Computed values

Crystal, System, Theory, Remark, "C 1s BE (vs. E_vac of the adsorbate-free surface, one-point calibration to experiment) [eV]"
amorphous SiO2 with 4.1 Si-CH3 per nm², "C atom (bonded to 3 H and Al; one of 2 alike) of intact adsorbed AlMe2Cl, coverage 0.69 per nm²", PBEsol ΔSCF on r²SCAN+rVV10 geometries, "its lab check passed, but had no case like this; one small patch, and a learned potential made the glass", 287.91